* α-MnO$_{2}$, (110) surface plane, film thickness 20.6 Å: HISS (remark: not the ground state) calculated E$_{g}$ 2.4 eV; vs experiment: bulk MnO2 (α, I4/m): band gap = 1.3 eV
* Ba$_{2}$AuAs [Immm]: hybrid DFT (HSE06) calculated E$_{g}$ 0.9 eV
* Cd$_{3}$ZnSTe$_{3}$ [R3m]: hybrid DFT (HSE06) calculated E$_{g}$ 1.1 eV
* SrMg$_{2}$F$_{6}$ [P$\bar{3}$1m]: hybrid DFT (HSE06) calculated E$_{g}$ 9.3 eV
* Zr$_{3}$Ti$_{2}$N$_{5}$ [Immm], (010) surface plane, film thickness 8.9 Å: SOGGA calculated E$_{g}$ 0.0 eV
* PaO2 [Fm-3m], (311) surface, 8.1 Å film: r2SCAN+D4 calculated E$_{g}$ 0.0 eV
* TlCuBiCl6 [C2]: hybrid DFT (HSE06) calculated E$_{g}$ 2.3 eV
* CaNiIn2, (001) film, about 8 Å thick, with Al for the outermost In: hybrid DFT (HSE06) calculated E$_{g}$ 0.0 eV
* GdSeO$_{3}$Cl [Pnma], (010) surface plane, film thickness 10.5 Å: HISS calculated E$_{g}$ 6.3 eV
* Sc$_{3}$Ni$_{2}$Ga [P4/mmm], (110) surface plane, film thickness 6.7 Å: BEEF-vdW calculated E$_{g}$ 0.0 eV
* ScInGa$_{2}$N$_{4}$ [C2/m]: HSE03 calculated E$_{g}$ 2.5 eV
* Ti$_{2}$TaMo$_{6}$ [C2/m], (010) surface plane, film thickness 6.6 Å: hybrid DFT (HSE06) calculated E$_{g}$ 0.0 eV
* VNi$_{2}$Ga [I4/mmm], (100) surface plane, film thickness 3.9 Å: DFT (r2SCAN) calculated E$_{g}$ 0.0 eV
* BaScIrO$_{6}$ [P312], (11$\bar{2}$0) surface plane, film thickness 5.3 Å: hybrid DFT (HSE06) calculated E$_{g}$ 2.1 eV
* TiV6Mn2 [C2/m], (100) surface, 13.2 Å film: hybrid DFT (HSE06) calculated E$_{g}$ 0.0 eV
* AgTlS$_{2}$ [I$\bar{4}$2d]: DFT (PBEsol) calculated E$_{g}$ 0.0 eV; vs experiment: AgTlS2 (phase not stated): band gap = 1.1 eV